First-principles data

formula & space group & case & method & remark & result \\
\hline
Y4ScAs5 & I4/m & (001) surface, 8.5 Å film & DFT (r2SCAN) & - & density of states within about 0.2 eV of the Fermi level 0.043 states/eV per atom \\
MgHg$_{2}$Se$_{3}$ (magnesium mercury selenide) & Imm2 & - & hybrid DFT (HSE06) & - & volume 28 Å³/atom \\
Ca$_{3}$Sc$_{3}$ZnS$_{8}$ (calcium scandium zinc sulfide) & R$\bar{3}$m & P$_{\mathrm{S}}$ (6-fold site), 1 in 16 & DFT (r2SCAN) & - & density of states within about 0.4 eV of the Fermi level 0.167 states/eV per atom \\
WTaS$_{2}$Te$_{2}$ & P$\bar{6}$m2 & Nb$_{\mathrm{Ta}}$, 25% Nb & PBEsol+DMFT & - & largest lasting moment of a d shell in the paramagnet 0.223 μB; largest instantaneous moment of a d shell 1.703 μB \\
ordered SnS$_{1.5}$Se$_{0.5}$ & P3m1 & V$_{\mathrm{Se}}^{0}$, 24-atom cell, from the pure elements & r2SCAN+D3(BJ) & - & defect formation energy 1.7 eV \\
Ag$_{2}$MgSiS$_{4}$(100) slab & I$\bar{4}$2m & 11.0 Å film & hybrid DFT (HSE06) & - & electron affinity 4.3 eV \\
V11Ir & C2/m & neutral V vacancy (site 2 of 5), 24-atom cell, V-rich & DFT (r2SCAN) & - & defect formation energy 3.1 eV \\
CdTiTeO6 & P312 & neutral O vacancy, 27-atom cell, from the pure elements & DFT (r2SCAN) & doubtful & defect formation energy 2.8 eV \\
intermetallic Fe$_{2}$CoPtNi$_{2}$ & P4mm & - & HISS & - & density of states within about 0.2 eV of the Fermi level 0.363 states/eV per atom; spin polarisation near the Fermi level -44.09 %; largest spin moment on one atom 3.371 μB \\
intermetallic MoRu$_{6}$Al$_{5}$ & Immm & Ir$_{\mathrm{Ru}}$ (next to 7 Al and 1 Mo), 1 in 12 & DFT (r2SCAN) & - & density of states within about 0.4 eV of the Fermi level 0.412 states/eV per atom \\
intermetallic Ba$_{3}$Au(11$\bar{2}$0) slab & R$\bar{3}$m & 6.9 Å film & DFT (r2SCAN) & - & mean distance to the nearest neighbour 3.525 Å; distance between the film's outermost nuclei 4.640 Å; shortest distance between two atoms 3.216 Å \\
intermetallic SrPd$_{2}$InSn & P4/nmm & - & SevenNet-l3i5 (machine-learned potential) & - & elastic constant C11 79.13 GPa; elastic constant C12 52.66 GPa; elastic constant C13 64.43 GPa; elastic constant C33 87.42 GPa; elastic constant C44 0.18 GPa \\
HfSnS2Te2 & P2/m & sheet, 1 layer & r2SCAN+rVV10 & - & density of states within about 0.2 eV of the Fermi level 0.132 states/eV per atom \\
Bi$_{2}$Sb$_{2}$S$_{3}$Te$_{3}$ & Pm & nanosheet, 1 layer & rVV10 & - & ionization energy 5.5 eV \\
c-BN & - & Cr$_{\mathrm{B}}$, 1 in 27 & DFT (r2SCAN) & - & net spin moment of the cell 3 μB; largest spin moment on one atom 2.216 μB \\
V8W & I4/mmm & - & PET-OMat-S (machine-learned potential) & - & volume 14 Å³/atom \\
VZr$_{2}$S$_{4}$Te$_{2}$ & - & Cl$_{\mathrm{Te}}$ (next to 2 V and 1 Zr) in a sheet, 1 in 6 & hybrid DFT (HSE06) & doubtful: it includes the strain energy of another functional's geometry & substitution energy -1.9 eV \\
ScRh3 & Pm-3m & (311) surface, 7.0 Å film & r2SCAN+rVV10 & - & surface energy 2.6 J/m2 \\
CdMg$_{2}$S$_{2}$Te & Cm & - & DFT (PBEsol) & - & volume 21 Å³/atom \\
Ti$_{2}$WC$_{2}$Si & P3m1 & H$_{\mathrm{i}}^{0}$, 48-atom cell & DFT (r2SCAN) & - & density of states within about 0.4 eV of the Fermi level 0.369 states/eV per atom \\
Ir$_{2}$InO$_{6}$ (iridium indium oxide) & P$\bar{3}$1m & V$_{\mathrm{O}}^{0}$, 27-atom cell, from the pure elements & DFT (PBEsol) & doubtful & defect formation energy 2.3 eV \\
Ag2HgSiS2Se2 & C2 & - & HISS & - & theoretical widest gap near the Fermi level 1.692 eV; theoretical gap between filled and empty levels 1.692 eV \\
orthorhombic NbMo₂ReS₈ & Pmm2 & neutral Mo self-interstitial, calculated in a cell of 24 atoms & DFT (r2SCAN) & doubtful: the cells may differ in a second way, such as a distortion that only some of them made, so their differences needn't come from the stated change & density of states within about 0.4 eV of the Fermi level 0.309 states/eV per atom \\
WHg2TlF6 & Immm & (010) surface, 7.8 Å film & DFT (r2SCAN) & - & density of states within about 0.2 eV of the Fermi level 1.455 states/eV per atom \\
Pd$_{6}$Sn$_{2}$P (palladium tin phosphide) & P31m & As$_{\mathrm{Sn}}$, 1 in 12 & DFT (r2SCAN) & - & lattice constant a 6.963 Å; lattice constant c 3.428 Å; mean distance from the doped site to its 9 nearest neighbours 2.669 Å; change in volume per atom -0.582 % \\
InBi$_{2}$Se$_{4}$ (indium bismuth selenide) & R$\bar{3}$m & nanosheet, 1 layer & rVV10 & - & work function 5.2 eV \\
intermetallic LuPb$_{2}$(101) slab & I4/mmm & 10.9 Å film & DFT (PBEsol) & - & surface energy 0.8 J/m2 \\
TiHf$_{2}$GeO$_{8}$ & P2/m & V$_{\mathrm{O}}^{0}$ (next to 1 Ge and 2 Hf), 24-atom cell & DFT (r2SCAN) & - & mean outward shift of the defect site's first shell of neighbours -0.026 Å; largest shift of a host atom 0.219 Å \\
ZrHf$_{2}$S$_{4}$Se$_{2}$ & - & V$_{\mathrm{Zr}}^{0}$ in a sheet, 36-atom cell & DFT (r2SCAN) & - & work function 6.6 eV \\
BaAl & R-3m & Si substituting for Al, 1 in 14 & vdW-DF3-opt1 & doubtful: it includes the strain energy of another functional's geometry & substitution energy -0.6 eV \\
intermetallic WCo$_{2}$Al & P4/mmm & - & DFT (PBEsol) & - & lowest optical phonon at the zone centre (negative if imaginary) 157.8 cm⁻¹ \\
mcbirneyite (V$_{2}$Cu$_{3}$O$_{8}$) & - & Bi$_{\mathrm{Cu}}$ (4-fold site), 1 in 6 & DFT (r2SCAN) & - & net spin moment of the cell 4 μB; largest spin moment on one atom 0.629 μB \\